First-principles data

Q: What does r²SCAN give for WPtCd (space group P4/nmm) (+1.5% isotropic strain within the (001) plane)?
A: The density of states N(E) averaged over approximately E<sub>F</sub> ± 0.2 eV is 0.479 states/eV per atom, the elastic strain energy is 9.139 meV per atom and the average in-plane stress (tensile positive) is 5.272 GPa.

Task: estimate the SCAN+rVV10 result for Mn<sub>2</sub>B<sub>2</sub>Si (space group Cmmm) (ε<sub>biax</sub> = -2.4% in the (001) plane, all other strains zero).
Answer: density of states N(E) averaged over approximately E<sub>F</sub> ± 0.2 eV 0.284 states/eV per atom, elastic strain energy 26.36 meV per atom and average in-plane stress (tensile positive) -20.70 GPa

Task: estimate the r²SCAN result for Cu<sub>3</sub>Se<sub>2</sub> (space group R32) (in the Pd<sub>3</sub>Se<sub>2</sub> lattice).
Answer: density of states N(E) averaged over approximately E<sub>F</sub> ± 0.2 eV 1.004 states/eV per atom, direction-averaged Drude plasma frequency 2.415 eV, unscreened plasma energy in the basal plane 2.407 eV, ω<sub>p</sub> ∥ c 2.431 eV, ρ × λ (directional average) 14.67 10⁻¹⁶ Ω m² and in-plane ρλ product 16.04 10⁻¹⁶ Ω m²

Q: What does HSE06 give for VCrC (space group P3m1)?
A: The density of states N(E) averaged over approximately E<sub>F</sub> ± 0.2 eV is 0.396 states/eV per atom, the mean Fermi velocity ⟨v<sub>F</sub>⟩ is 4.921 10⁵ m/s, the G<sub>H</sub> is 162.4 GPa, the polycrystalline Young's modulus (Hill) is 407.3 GPa, the single-crystal elastic constant C11 is 559.6 GPa and the single-crystal elastic constant C12 is 126.4 GPa.

Q: What does mBEEF give for HfTiZnCu (space group P4mm)?
A: The density of states N(E) averaged over approximately E<sub>F</sub> ± 0.2 eV is 0.410 states/eV per atom and the mean Fermi velocity ⟨v<sub>F</sub>⟩ is 4.332 10⁵ m/s.

Task: estimate the AM05 result for Hf5Cd (space group P4/mmm) (+2% uniaxial strain along [100], other dimensions held).
Answer: density of states N(E) averaged over approximately E<sub>F</sub> ± 0.2 eV 1.166 states/eV per atom, elastic strain energy 4.344 meV per atom and uniaxial stress (+ tensile, − compressive) 3.273 GPa

Q: What does rMS-RPBEl give for CeTeCl (space group P4/nmm)?
A: The density of states N(E) averaged over approximately E<sub>F</sub> ± 0.2 eV is 1.796 states/eV per atom, the spin polarization P close to the Fermi level is 100 % and the max. atomic spin moment m<sub>s</sub> is 0.957 μ_B.

Q: What does r²SCAN give for Ti2PtNiAl2 (space group P-6m2)?
A: The density of states N(E) averaged over approximately E<sub>F</sub> ± 0.2 eV is 0.733 states/eV per atom, the direction-averaged Drude plasma frequency is 4.787 eV, the unscreened plasma energy in the basal plane is 3.163 eV, the ω<sub>p</sub> ∥ c is 6.982 eV, the ρ × λ (directional average) is 9.391 10⁻¹⁶ Ω m² and the in-plane ρλ product is 19.56 10⁻¹⁶ Ω m².

Q: What does PBEsol+SOC give for Ag<sub>2</sub>Te<sub>2</sub>Se (space group C2/m) (+1.2% [100]/[010] shear strain)?
A: The density of states N(E) averaged over approximately E<sub>F</sub> ± 0.2 eV is 0.525 states/eV per atom.

Q: What does LDA give for Ga<sub>2</sub>Se<sub>2</sub>Te (space group R-3m) (in the Sb<sub>2</sub>Se<sub>2</sub>Te lattice)?
A: The density of states N(E) averaged over approximately E<sub>F</sub> ± 0.2 eV is 0.560 states/eV per atom.

Q: What does r2SCAN+SOC give for ZrMo<sub>3</sub>Ga<sub>2</sub>C<sub>2</sub> (space group P3m1)?
A: The density of states N(E) averaged over approximately E<sub>F</sub> ± 0.2 eV is 0.428 states/eV per atom.

Task: estimate the LDA result for GeTaSi<sub>2</sub>C<sub>3</sub>Sn (space group Cm).
Answer: density of states N(E) averaged over approximately E<sub>F</sub> ± 0.2 eV 0.363 states/eV per atom

Task: estimate the PBEsol result for IrAl3 (space group P-3m1).
Answer: density of states N(E) averaged over approximately E<sub>F</sub> ± 0.2 eV 0.412 states/eV per atom, direction-averaged Drude plasma frequency 6.349 eV, unscreened plasma energy in the basal plane 6.386 eV, ω<sub>p</sub> ∥ c 6.274 eV, ρ × λ (directional average) 9.945 10⁻¹⁶ Ω m² and in-plane ρλ product 9.824 10⁻¹⁶ Ω m²

Q: What does rVV10 give for Re1 S3 Se1 V1 (space group P3m1)?
A: The density of states N(E) averaged over approximately E<sub>F</sub> ± 0.2 eV is 0.966 states/eV per atom, the G<sub>H</sub> is 29.03 GPa, the polycrystalline Young's modulus (Hill) is 73.24 GPa, the single-crystal elastic constant C11 is 120.3 GPa, the single-crystal elastic constant C12 is 19.11 GPa and the single-crystal elastic constant C13 is 27.62 GPa.

Task: estimate the r²SCAN result for Nb<sub>2</sub>W<sub>3</sub>Mo<sub>4</sub> (space group P-3m1) (ε<sub>biax</sub> = +1% in the (0001) plane, all other strains zero).
Answer: density of states N(E) averaged over approximately E<sub>F</sub> ± 0.2 eV 0.438 states/eV per atom, elastic strain energy 5.897 meV per atom and average in-plane stress (tensile positive) 5.741 GPa

Q: What does GAM give for TiTa<sub>2</sub>Ru (space group I4/mmm)?
A: The density of states N(E) averaged over approximately E<sub>F</sub> ± 0.2 eV is 0.649 states/eV per atom.

Q: What does LDA give for Hf2GeAs3 (space group P-4m2)?
A: The density of states N(E) averaged over approximately E<sub>F</sub> ± 0.2 eV is 0.325 states/eV per atom.

Task: estimate the SCAN+rVV10 result for Ge<sub>2</sub>Sn (space group P4/nmm).
Answer: density of states N(E) averaged over approximately E<sub>F</sub> ± 0.2 eV 0.473 states/eV per atom

Q: What does r²SCAN give for NiGe (space group P2<sub>1</sub>3) (remark: doubtful: the average over energy may be far from the value at the Fermi level itself, and can even change the other way)?
A: The density of states N(E) averaged over approximately E<sub>F</sub> ± 0.2 eV is 0.392 states/eV per atom.

Q: What does HSE06 give for Pt<sub>4</sub>Pd<sub>3</sub>Si (space group I4/mmm) (+3.38% [110]/[001] shear strain)?
A: The density of states N(E) averaged over approximately E<sub>F</sub> ± 0.2 eV is 0.718 states/eV per atom, the elastic strain energy is 3.714 meV per atom and the tangential stress is 2.381 GPa.

Q: What does PBEsol give for VPt (space group Pm-3m)?
A: The density of states N(E) averaged over approximately E<sub>F</sub> ± 0.2 eV is 1.738 states/eV per atom and the max. atomic spin moment m<sub>s</sub> is 1.587 μ_B.

Task: estimate the r2SCAN+SOC result for LaCuGe (space group P-6m2).
Answer: density of states N(E) averaged over approximately E<sub>F</sub> ± 0.2 eV 0.548 states/eV per atom and mean Fermi velocity ⟨v<sub>F</sub>⟩ 2.499 10⁵ m/s

Task: estimate the LDA result for 1T-VTe2 (space group P-3m1) (-4.5% biaxial strain in the (0001) plane).
Answer: density of states N(E) averaged over approximately E<sub>F</sub> ± 0.2 eV 0.887 states/eV per atom, mean Fermi velocity ⟨v<sub>F</sub>⟩ 2.917 10⁵ m/s, spin polarization P close to the Fermi level -3.04 %, max. atomic spin moment m<sub>s</sub> 0.246 μ_B, elastic strain energy 33.52 meV per atom and average in-plane stress (tensile positive) -5.144 GPa

Q: What does HSE06 give for ScCu<sub>3</sub> (space group Fm-3m) (in the ScZn<sub>3</sub> lattice)?
A: The density of states N(E) averaged over approximately E<sub>F</sub> ± 0.2 eV is 0.571 states/eV per atom and the mean Fermi velocity ⟨v<sub>F</sub>⟩ is 6.142 10⁵ m/s.

Q: What does mTASK give for ordered HgSe<sub>0.8</sub>Te<sub>0.2</sub> (space group R-3m) (remark: doubtful)?
A: The density of states N(E) averaged over approximately E<sub>F</sub> ± 0.2 eV is 0.372 states/eV per atom.

Q: What does PBEsol give for MgRuAs (space group P-62m)?
A: The density of states N(E) averaged over approximately E<sub>F</sub> ± 0.2 eV is 0.408 states/eV per atom, the G<sub>H</sub> is 58.88 GPa, the polycrystalline Young's modulus (Hill) is 155.6 GPa, the single-crystal elastic constant C11 is 248.6 GPa, the single-crystal elastic constant C12 is 101.0 GPa and the single-crystal elastic constant C13 is 114.6 GPa.

Task: estimate the HSE06 result for TaC (space group P-62m).
Answer: density of states N(E) averaged over approximately E<sub>F</sub> ± 0.2 eV 0.338 states/eV per atom

Task: estimate the MS1 result for TiAg<sub>2</sub>In (space group P4mm).
Answer: density of states N(E) averaged over approximately E<sub>F</sub> ± 0.2 eV 0.650 states/eV per atom and mean Fermi velocity ⟨v<sub>F</sub>⟩ 3.899 10⁵ m/s

Task: estimate the r2SCAN+rVV10 result for L12 CoPt<sub>3</sub> (-1.5% isotropic strain within the (001) plane).
Answer: density of states N(E) averaged over approximately E<sub>F</sub> ± 0.2 eV 0.799 states/eV per atom, mean Fermi velocity ⟨v<sub>F</sub>⟩ 4.202 10⁵ m/s, spin polarization P close to the Fermi level -11.82 % and max. atomic spin moment m<sub>s</sub> 2.256 μ_B
Experiment gives unstrained CoPt3 (L1_2 ordered, Pm-3m) an ordered moment of 1.64 μB (for Co, bulk, chemically ordered, polarized neutron scattering).

Q: What does HSE12s+SOC give for Ni2ZrGe2 (space group I4/mmm)?
A: The density of states N(E) averaged over approximately E<sub>F</sub> ± 0.2 eV is 0.361 states/eV per atom.

Task: estimate the HSEsol result for RhPt5 (space group C2/m).
Answer: density of states N(E) averaged over approximately E<sub>F</sub> ± 0.2 eV 1.251 states/eV per atom

Task: estimate the r2SCAN+rVV10 result for omega-phase Nb (ε = +3% along [1-100], all other strain components zero).
Answer: density of states N(E) averaged over approximately E<sub>F</sub> ± 0.2 eV 1.004 states/eV per atom, mean Fermi velocity ⟨v<sub>F</sub>⟩ 4.579 10⁵ m/s, elastic strain energy 13.58 meV per atom and uniaxial stress (+ tensile, − compressive) 7.562 GPa